DFT results

| Compound | Space group | Functional | Theoretical maximum gap around the Fermi energy [eV] | Theoretical energy separation between the highest filled and lowest empty states [eV] |
|---|---|---|---|---|
| RbLuSe2 | R-3m | DFT-PBE | 2.037 | 2.037 |
| YSc6InN8 | Cmmm | DFT-r2SCAN | 0.793 | 0.793 |
| LaBi2FeO6 | R3 | r2SCAN+rVV10 | 1.886 | 1.886 |
| InVC2 | R3m | DFT-PBEsol | 0.662 | 0.662 |